Calculated properties

compound & space group & system & functional & remark & result \\
\hline
full-Heusler Co2GeMn & - & - & GGA-PBEsol & doubtful: the average over energy may be far from the value at the Fermi level itself, and can even change the other way & spin polarization P close to the Fermi level 64.71 % \\
Eu2IP & #166 & - & r2SCAN meta-GGA & - & spin polarization P close to the Fermi level 99.44 %; max. atomic spin moment ms 6.873 μ_B \\
I3Ni & #148 & - & r2SCAN+D3(BJ) & - & spin polarization P close to the Fermi level 87.76 %; max. atomic spin moment ms 0.987 μ_B \\
CoF6In & #148 & neutral indium self-interstitial, 32-atom supercell & r2SCAN meta-GGA & - & spin polarization P close to the Fermi level -100 %; total magnetic moment per cell 13 μ_B; max. atomic spin moment ms 2.985 μ_B \\
Li6FeCl8 & Fm-3m & Br substituting for Cl (6-fold site), 6.25% Br & SCAN+rVV10 & - & spin polarization P close to the Fermi level -100 %; total magnetic moment per cell 7.999 μ_B; max. atomic spin moment ms 3.598 μ_B \\
CoCu4Ni5 & #123 & (110) surface, thickness t = 3.5 Å & r2SCAN meta-GGA & doubtful & spin polarization P close to the Fermi level -77.09 % \\
Co3Si2Zr & #12 & neutral vacant silicon site (7-fold site), 36-atom supercell & r2SCAN+rVV10 & doubtful & spin polarization P close to the Fermi level -5.45 %; total magnetic moment per cell 3.871 μ_B; max. atomic spin moment ms 1.460 μ_B \\
FeCoPdNi & P4mm & (110) surface, 3.6 Å film & GGA-PBEsol & doubtful & spin polarization P close to the Fermi level -58.09 % \\
EuLaI4 & C2/c & Ti substituting for Eu, 1 in 4 & GGA-PBEsol & - & spin polarization P close to the Fermi level 58.32 %; total magnetic moment per cell 23.67 μ_B; max. atomic spin moment ms 6.940 μ_B \\
AgAl2Mn & #123 & (110) surface, thickness t = 7.9 Å & HSE06 hybrid DFT & doubtful & spin polarization P close to the Fermi level -23.22 % \\
FeNi5PdPt & #38 & gold at the platinum position, substitution level 1/4 & optPBE-vdW & doubtful: the average over energy may be far from the value at the Fermi level itself, and can even change the other way & spin polarization P close to the Fermi level -47.78 % \\
PbS2 & - & (010) film, about 10 Å thick, with Mn for the outermost Pb & GGA-PBEsol & doubtful & spin polarization P close to the Fermi level -8.94 % \\
paramontroseite O2V & - & zirconium at the vanadium position, substitution level 1/8 & optPBE-vdW & - & spin polarization P close to the Fermi level 91.91 %; total magnetic moment per cell 7.001 μ_B \\
Cl6Fr2Mo & #225 & neutral vacant francium site, 36-atom supercell & r2SCAN+D3(BJ) & - & spin polarization P close to the Fermi level 99.98 %; total magnetic moment per cell 7 μ_B; max. atomic spin moment ms 1.325 μ_B \\
InNi2U2 & #127 & aluminum at the indium position, substitution level 1/6 & HSE06 hybrid DFT & doubtful: the average over energy may be far from the value at the Fermi level itself, and can even change the other way & spin polarization P close to the Fermi level -0.78 % \\
NbS2Se2Sn & #164 & vanadium at the tin position, substitution level 1/4 & HSE06 hybrid DFT & doubtful & spin polarization P close to the Fermi level 33.65 %; total magnetic moment per cell 4.287 μ_B \\